Calculated properties

Formula; Symmetry; Method; Remark; Result
enargite-type copper selenophosphate; -; r²SCAN; -; "electrons per atom (filled shells, Cu 3d) 9.8; band centre from the valence band top (filled shells, Cu 3d) -2.33 eV; electrons per atom (filled shells, P 3p) 3.0; electrons per atom (filled shells, Se 4p) 4.6; band centre from the valence band top (filled shells, Se 4p) -4.17 eV"
Cr3P; Pm-3n; r²SCAN; With all its spins parallel, the crystal lies 0.16 meV per spin above this order in r2SCAN, which is far less than in the model. So its spins don't follow the model, and none of these values can be relied on; Curie Weiss temperature -133 K